DFT results

| Compound | Symmetry | Method | Remark | ΔE_mix vs. C2/m Tl5Cl2Br3 and C2/m In5Cl2Br3 [meV atom⁻¹] |
|---|---|---|---|---|
| Tl2In3Cl2Br3 | Cm | optB88-vdW | doubtful: the cell and its end members may not have kept one structure | 0.205 |